Simulation summary

- 8-formula-unit BaTiO<sub>3</sub> perovskite supercell with 4 Sn substituted for Ti, one quasi-random cell, stress-free: GGA-PBEsol (remark: not checked against measurements) energy measured from the phase-separated perovskites 0.5 BaTiO<sub>3</sub> + 0.5 BaSnO<sub>3</sub> -4.1 meV per formula unit
- a free-standing (001) film of 6 cation layers cut from polar orthorhombic (Pca21) HfO2, polar axis c, at -3% biaxial strain, with 1 × (OH⁻ added on the positive face and H⁺ added on the negative face) per 25 Å² cell: r²SCAN+rVV10 (remark: not checked against measurements) average Bader charge on the cations of cation plane 1, counting from the surface with positive polarization charge 2.61 e, average Bader charge on the cations of cation plane 2, counting from the surface with positive polarization charge 2.65 e, average Bader charge on the cations of cation plane 3, counting from the surface with positive polarization charge 2.65 e, average Bader charge on the cations of cation plane 4, counting from the surface with positive polarization charge 2.65 e, average Bader charge on the cations of cation plane 5, counting from the surface with positive polarization charge 2.65 e, average Bader charge on the cations of cation plane 6, counting from the surface with positive polarization charge 2.61 e
- polar Pca2_1 HfO<sub>2</sub>(001) slab between the Mo faces of two MoN(0001) electrodes shorted together, 8 cation planes thick, NiAs-type MoN strained to fit the film, abrupt single-domain model, polarization counted from cubic fluorite: PBEsol on r²SCAN+rVV10 geometries (remark: not checked against measurements; the electrode is strained by up to 5.7%) internal electric field along the film normal (positive along the polarization) 2.4 MV/cm
- Ti(C<sub>2</sub>H<sub>4</sub>)I<sub>3</sub>/γ-TiAl(110) (Al-terminated): rev-vdW-DF2 (remark: some starts fell apart, so it may be short-lived) shortest adsorbate-to-substrate Ti–Al bond distance 2.70 Å, shortest titanium-titanium bond from adsorbate to surface 2.77 Å, shortest adsorbate-to-substrate C–Al bond distance 2.05 Å, shortest adsorbate-to-substrate I–Al bond distance 2.71 Å, length of the Ti–C bond in the adsorbed state 2.39 Å, internal C-C bond length of the adsorbate 1.53 Å